DFT results

| crystal | symmetry | system | theory | result |
|---|---|---|---|---|
| ordered In0.25Ga0.5Al0.25Sb0.5As0.5 | Cm | - | r2SCAN | calculated direct band gap 0.544 eV |
| ordered ZnS0.5Te0.5 | R3m | under +5.4% shear between [0001] and [1-100] | HSE06 | calculated direct band gap 1.226 eV; strain energy per atom 5.504 meV/atom; shear stress 1.356 GPa |
| HfS2 | R-3m | - | PBE0 | calculated direct band gap 3.730 eV |
| ordered In0.8Ga0.2P0.8Sb0.2 | Imm2 | P = 4.5 GPa | N12-SX | calculated direct band gap 1.288 eV |